Simulation summary

compound	symmetry	experiment	theory	result
MgBi₂	C2/m, #12	-	r2SCAN+rVV10, from the optical spectrum	plasma frequency of the conduction electrons 5.85 eV
wurtzite cadmium selenide	-	thermal conductivity 6.2 W/(m K) (wurtzite, single crystal)	Boltzmann equation in r2SCAN+rVV10	ratio of coherence conductivity κc to total lattice thermal conductivity κL at 300 K (BTE with the r2SCAN functional) 1.18 %; lattice thermal conductivity anisotropy ratio κ_max/κ_min at 300 K (BTE, r2SCAN) 1.09; minimum over directions of the lattice thermal conductivity κl at 300 K from r2SCAN Boltzmann transport 5.12 W m⁻¹ K⁻¹; r2SCAN BTE mode-averaged phonon linewidth normalized by frequency at 300 K 2.71 %; average lattice thermal conductivity at 300 K from the Boltzmann transport equation with r2SCAN 5.28 W m⁻¹ K⁻¹; average κ_lat (r2SCAN+vdW, 300 K, grain size 20 nm) 1.68 W m⁻¹ K⁻¹